First-principles data

orthorhombic TlPbBr2Cl (space group Cmcm) | r2SCAN+rVV10 | volume per atom 32.6 Å3/atom
cubic PtIn2Cl6 (space group Fm-3m) | HSE06 | theoretical direct band gap 1.73 eV
trigonal KFeMo2O8 (space group P-3m1) | r2SCAN+U | volume per atom 16.5 Å3/atom
rhombohedral TaVC2 (space group R-3m) | r2SCAN | G-modulus 219 GPa | Young's modulus (Y) 527 GPa
LiMg2MnH6 (space group P-3m1) | r2SCAN | volume per atom 9.1 Å3/atom
tetragonal LiNiP (space group P4/nmm), no spin | r2SCAN | density 4.02 g cm⁻³ | cohesive energy per atom 3.86 eV per atom | density of states at the Fermi energy 0.653 per eV per atom
tetragonal CuGa2PN4 (space group I-4) | r2SCANh | theoretical electronic band gap 2.07 eV
CrMoN3 (space group P4/nmm) | r2SCAN | net magnetization 0.00 Bohr magnetons per atom